Simulation summary

CuBO₂(110) surface (space group I4̄2d, no. 122), 12.2 Å thick layer / SevenNet-0+D3(BJ) (machine-learned potential) / surface energy 0.79 J m⁻²
BaMgAuGa₂(100) surface (space group Imm2, no. 44), 4.5 Å thick layer / HSE06 hybrid DFT (remark: doubtful: it includes the strain energy of another functional's geometry) / surface energy 0.72 J m⁻²
Ta₂RuFe₃(101̄0) surface (space group P6₃/mmc, no. 194), 4.1 Å thick layer / r2SCAN meta-GGA / surface energy 2.71 J m⁻²
Co3Al (space group P-6m2), (11-20) surface, 3.8 Å film / PBEsol+SOC / surface energy 2.45 J m⁻²
Bi₂SeO₆(110) surface (space group Ccce, no. 68), 10.7 Å thick layer / DFT (PBEsol) / surface energy 0.26 J m⁻²
Ca₂Pb(100) surface (space group Pnma, no. 62), 11.0 Å thick layer / HSE06 hybrid DFT (remark: doubtful: it includes the strain energy of another functional's geometry) / surface energy 0.61 J m⁻²
Zr₂ZnSi(010) surface (space group Amm2, no. 38), 5.7 Å thick layer / r2SCAN+D3(BJ) / surface energy 2.54 J m⁻²
TiV₅(100) surface (space group Cmmm, no. 65), 4.3 Å thick layer / DFT-LDA (remark: doubtful: it includes the strain energy of another functional's geometry) / surface energy 2.45 J m⁻²